Q: What does LAK on r2SCAN geometries give for an In atom (bonded to 5 O; 2.83 Å from the defect) at interstitial H (charge +1; as a hydroxyl; nearest metals In at 2.4 Å, In at 2.7 Å, In at 2.7 Å, In at 2.8 Å and In at 2.8 Å) in amorphous In2O3 (remark: such values missed their lab check, which had only other elements; a learned potential made the glass)?
A: The quadrupole coupling C_Q of ¹¹⁵In is 158 MHz.

Task: estimate the LAK on r2SCAN geometries result for an In atom (bonded to 5 O; 3.95 Å from the defect) at interstitial H (charge -1; as a hydroxyl; nearest metals Ga at 2.3 Å, Ga at 2.4 Å, In at 2.6 Å, In at 2.8 Å and Ga at 3.0 Å) in In-Ga-O in the amorphous phase (In:Ga at. ratio 2:1) (remark: such values missed their lab check, which had only other elements; a learned potential made the glass; it may ionize in a larger cell; metals trap two of the electrons, and in HSE06 such forms are almost never as stable as charge +1; includes a lasting rearrangement of the glass; the sign means little, as η is near 1).
Answer: quadrupole coupling C_Q of ¹¹⁵In -344 MHz

Q: What does r2SCAN give for an In atom (bonded to 6 O; 2.89 Å from the defect) at interstitial H (charge -1; as a hydroxyl; nearest metals In at 2.6 Å, In at 2.6 Å, In at 2.8 Å, In at 2.9 Å and Zn at 2.9 Å) in amorphous In-Ga-Zn oxide (In:Ga:Zn = 10:1:1) (remark: such values missed their lab check, which had only other elements; a learned potential made the glass; metals trap two of the electrons, and in HSE06 such forms are almost never as stable as charge +1; includes a lasting rearrangement of the glass)?
A: The quadrupole coupling C_Q of ¹¹⁵In is 308 MHz and the field-gradient asymmetry η is 0.55.

Q: What does LAK on r2SCAN geometries give for an In atom (bonded to 4 O; 3.29 Å from the defect) at interstitial H (charge -1; as H on metal; nearest metals Zn at 1.9 Å, In at 1.9 Å, Zn at 2.2 Å, Zn at 2.5 Å and Zn at 3.2 Å) in amorphous multicomponent oxide with In, Ga and Zn cations in a mole ratio of 1:1:4 (remark: such values missed their lab check, which had only other elements; a learned potential made the glass; usually not the lowest form at this charge; includes a lasting rearrangement of the glass; the sign means little, as η is near 1)?
A: The quadrupole coupling C_Q of ¹¹⁵In is 78 MHz.

Task: estimate the r2SCAN result for an In atom (bonded to 7 O at 2.20 to 2.52 Å) in amorphous multicomponent oxide with In, Ga and Zn cations in a mole ratio of 5:1:6 (pristine structure from quench run 7) (remark: such values missed their lab check, which had only other elements; a learned potential made the glass).
Answer: quadrupole coupling C_Q of ¹¹⁵In 135 MHz and field-gradient asymmetry η 0.82

Q: What does HSE06 on r2SCAN geometries give for an In atom (bonded to 4 O; to 6 O without the defect; 2.69 Å from the defect) at an O vacancy (charge +2; the missing O was bonded to 3 In and 1 Zn; nearest metals In at 2.1 Å, In at 2.4 Å, In at 2.7 Å, Zn at 2.8 Å and Zn at 3.4 Å) in amorphous multicomponent oxide with In, Ga and Zn cations in a mole ratio of 2:1:3 (remark: such values missed their lab check, which had only other elements; a learned potential made the glass; includes a lasting rearrangement of the glass)?
A: The quadrupole coupling C_Q of ¹¹⁵In is -245 MHz.

Task: estimate the r2SCAN result for an In atom (bonded to 5 O and 1 H; to 6 O without the defect; 1.91 Å from the defect) at an O vacancy holding one H (charge -1; as H on metal; the missing O was bonded to 3 In; nearest metals In at 1.8 Å, In at 2.0 Å, In at 3.0 Å, In at 3.5 Å and Zn at 3.5 Å) in In-Zn-O in the amorphous phase (In:Zn at. ratio 2:1) (remark: such values missed their lab check, which had only other elements; a learned potential made the glass; it may ionize in a larger cell; metals trap two of the electrons, and in HSE06 such forms are almost never as stable as charge +1; includes a lasting rearrangement of the glass).
Answer: quadrupole coupling C_Q of ¹¹⁵In -144 MHz and field-gradient asymmetry η 0.69

Q: What does HSE06 on r2SCAN geometries give for an In atom (with a share of the trapped electrons; neighbours O at 2.13, 2.14, 2.35, 2.37 and 2.48 Å; nearest metal In at 2.98 Å; 5.54 Å from the defect) at interstitial H (charge -1; as a hydroxyl; nearest metals Ga at 2.5 Å, Ga at 2.6 Å, Ga at 2.6 Å, In at 2.8 Å and In at 2.8 Å) in amorphous In-Ga-Zn oxide (In:Ga:Zn = 3:2:1) (remark: such values missed their lab check, which had only other elements; a learned potential made the glass; it may ionize in a larger cell; metals trap two of the electrons, and in HSE06 such forms are almost never as stable as charge +1; includes a lasting rearrangement of the glass)?
A: The quadrupole coupling C_Q of ¹¹⁵In is 220 MHz and the field-gradient asymmetry η is 0.33.

Task: estimate the LAK on r2SCAN geometries result for an In atom (bonded to 5 O; 3.49 Å from the defect) at an O vacancy (charge 0; the missing O was bonded to 3 In; nearest metals In at 2.3 Å, In at 2.3 Å, In at 2.4 Å, In at 2.8 Å and In at 3.2 Å) in In-Zn-O in the amorphous phase (In:Zn at. ratio 5:1) (remark: such values missed their lab check, which had only other elements; a learned potential made the glass; the sign means little, as η is near 1).
Answer: quadrupole coupling C_Q of ¹¹⁵In -163 MHz

Task: estimate the HSE06 on r2SCAN geometries result for an In atom (bonded to 5 O; 3.84 Å from the defect) at an O vacancy holding one H (charge -1; as H on metal; the missing O was bonded to 2 In and 2 Zn; nearest metals Zn at 1.7 Å, In at 1.9 Å, Zn at 2.2 Å, In at 2.4 Å and Zn at 3.3 Å) in amorphous In-Ga-Zn oxide (In:Ga:Zn = 3:1:1) (remark: such values missed their lab check, which had only other elements; a learned potential made the glass; it may ionize in a larger cell; metals trap two of the electrons, and in HSE06 such forms are almost never as stable as charge +1).
Answer: quadrupole coupling C_Q of ¹¹⁵In 191 MHz

Task: estimate the r2SCAN result for an In atom (bonded to 5 O; 3.00 Å from the defect) at an O vacancy with one H 3.7 Å away (charge -1; as H on metal; the missing O was bonded to 4 In; the metals nearest to the vacant site are Ga at 1.7 Å, In at 1.7 Å, In at 1.8 Å, In at 3.2 Å and Zn at 3.6 Å) in amorphous multicomponent oxide with In, Ga and Zn cations in a mole ratio of 4:1:1 (remark: such values missed their lab check, which had only other elements; a learned potential made the glass; it may ionize in a larger cell; metals trap two of the electrons, and in HSE06 such forms are almost never as stable as charge +1; the sign means little, as η is near 1).
Answer: quadrupole coupling C_Q of ¹¹⁵In -380 MHz and field-gradient asymmetry η 0.97

Q: What does r2SCAN give for an In atom (bonded to 6 O; to 5 O without the defect; 2.91 Å from the defect) at interstitial H (charge -1; as a hydroxyl; nearest metals Ga at 2.3 Å, Ga at 2.6 Å, In at 2.6 Å, Ga at 2.7 Å and In at 2.7 Å) in In-Ga-O in the amorphous phase (In:Ga at. ratio 1:1) (remark: such values missed their lab check, which had only other elements; a learned potential made the glass; metals trap two of the electrons, and in HSE06 such forms are almost never as stable as charge +1; includes a lasting rearrangement of the glass; the sign means little, as η is near 1)?
A: The quadrupole coupling C_Q of ¹¹⁵In is -197 MHz and the field-gradient asymmetry η is 0.92.

Q: What does r2SCAN give for an In atom (bonded to 6 O; 3.61 Å from the defect) at an O vacancy holding one H (charge -1; as H on metal; the missing O was bonded to 2 Ga and 1 Zn; nearest metals Ga at 1.4 Å, Zn at 1.9 Å, Ga at 2.3 Å, Ga at 3.0 Å and Zn at 3.4 Å) in amorphous InGaZnO4 (remark: such values missed their lab check, which had only other elements; a learned potential made the glass; it may ionize in a larger cell; metals trap two of the electrons, and in HSE06 such forms are almost never as stable as charge +1)?
A: The quadrupole coupling C_Q of ¹¹⁵In is 243 MHz and the field-gradient asymmetry η is 0.46.

Q: What does HSE06 on r2SCAN geometries give for an In atom (bonded to 5 O at 2.09 to 2.31 Å) in In-Zn-O in the amorphous phase (In:Zn at. ratio 1:3) (pristine structure from quench run 6) (remark: such values missed their lab check, which had only other elements; a learned potential made the glass)?
A: The quadrupole coupling C_Q of ¹¹⁵In is -196 MHz.

Task: estimate the HSE06 on r2SCAN geometries result for an In atom (bonded to 6 O; 3.77 Å from the defect) at an O vacancy (charge 0; the missing O was bonded to 2 In, 1 Ga and 1 Zn; nearest metals Zn at 1.4 Å, In at 1.8 Å, In at 2.3 Å, Ga at 2.7 Å and Ga at 3.8 Å) in amorphous multicomponent oxide with In, Ga and Zn cations in a mole ratio of 2:3:1 (remark: such values missed their lab check, which had only other elements; a learned potential made the glass).
Answer: quadrupole coupling C_Q of ¹¹⁵In 175 MHz

Task: estimate the r2SCAN result for an In atom (bonded to 5 O; 2.82 Å from the defect) at interstitial H (charge -1; as H on metal; nearest metals In at 1.8 Å, In at 2.1 Å, In at 2.3 Å, In at 2.8 Å and In at 3.5 Å) in amorphous In-Ga oxide (In:Ga = 3:1) (remark: such values missed their lab check, which had only other elements; a learned potential made the glass; usually not the lowest form at this charge).
Answer: quadrupole coupling C_Q of ¹¹⁵In -164 MHz and field-gradient asymmetry η 0.27

Q: What does LAK on r2SCAN geometries give for an In atom (bonded to 5 O; 3.93 Å from the defect) at an O vacancy (charge +2; the missing O was bonded to 2 In and 2 Zn; nearest metals Zn at 1.8 Å, Zn at 2.0 Å, In at 2.4 Å, In at 2.4 Å and Ga at 3.1 Å) in amorphous In-Ga-Zn oxide (In:Ga:Zn = 5:1:3) (remark: such values missed their lab check, which had only other elements; a learned potential made the glass; includes a lasting rearrangement of the glass)?
A: The quadrupole coupling C_Q of ¹¹⁵In is 184 MHz.

Q: What does HSE06 on r2SCAN geometries give for an In atom (bonded to 5 O; 3.58 Å from the defect) at an O vacancy holding one H (charge -1; as H on metal; the missing O was bonded to 2 In and 2 Zn; nearest metals In at 1.9 Å, Zn at 2.1 Å, Zn at 2.1 Å, In at 2.2 Å and Zn at 3.5 Å) in In-Zn-O in the amorphous phase (In:Zn at. ratio 1:2) (remark: such values missed their lab check, which had only other elements; a learned potential made the glass; it may ionize in a larger cell; metals trap two of the electrons, and in HSE06 such forms are almost never as stable as charge +1; the sign means little, as η is near 1)?
A: The quadrupole coupling C_Q of ¹¹⁵In is 183 MHz.

Q: What does LAK on r2SCAN geometries give for an In atom (bonded to 5 O and 1 H; to 5 O without the defect; 2.10 Å from the defect) at interstitial H (charge -1; as H on metal; nearest metals Ga at 1.8 Å, In at 2.0 Å, In at 2.1 Å, Ga at 3.0 Å and Ga at 3.6 Å) in amorphous In-Ga oxide (In:Ga = 1:2) (remark: such values missed their lab check, which had only other elements; a learned potential made the glass; usually not the lowest form at this charge)?
A: The quadrupole coupling C_Q of ¹¹⁵In is 228 MHz.

Task: estimate the r2SCAN result for an In atom (bonded to 6 O; 3.71 Å from the defect) at an O vacancy with one H 3.5 Å away (charge -1; as H on metal; the missing O was bonded to 3 In and 1 Zn; the metals nearest to the vacant site are In at 1.9 Å, In at 2.2 Å, In at 2.2 Å, In at 2.4 Å and Zn at 2.9 Å) in amorphous multicomponent oxide with In, Ga and Zn cations in a mole ratio of 4:2:3 (remark: such values missed their lab check, which had only other elements; a learned potential made the glass; it may ionize in a larger cell; metals trap two of the electrons, and in HSE06 such forms are almost never as stable as charge +1).
Answer: quadrupole coupling C_Q of ¹¹⁵In 63 MHz and field-gradient asymmetry η 0.47

Q: What does r2SCAN give for an In atom (bonded to 6 O; 3.28 Å from the defect) at an O vacancy with one H 3.9 Å away (charge -1; as H on metal; the missing O was bonded to 1 In, 2 Ga and 1 Zn; the metals nearest to the vacant site are Ga at 1.8 Å, In at 2.0 Å, In at 2.2 Å, Zn at 2.5 Å and In at 3.2 Å) in amorphous multicomponent oxide with In, Ga and Zn cations in a mole ratio of 1:2:1 (remark: such values missed their lab check, which had only other elements; a learned potential made the glass; the structure isn't a minimum in HSE06; metals trap two of the electrons, and in HSE06 such forms are almost never as stable as charge +1)?
A: The quadrupole coupling C_Q of ¹¹⁵In is -275 MHz and the field-gradient asymmetry η is 0.45.

Task: estimate the LAK on r2SCAN geometries result for an In atom (bonded to 6 O; 3.99 Å from the defect) at interstitial H (charge -1; as H on metal; nearest metals Zn at 1.7 Å, Zn at 1.7 Å, Ga at 2.6 Å, Ga at 3.0 Å and Zn at 3.6 Å) in amorphous multicomponent oxide with In, Ga and Zn cations in a mole ratio of 1:3:2 (remark: such values missed their lab check, which had only other elements; a learned potential made the glass; usually not the lowest form at this charge; the sign means little, as η is near 1).
Answer: quadrupole coupling C_Q of ¹¹⁵In -68 MHz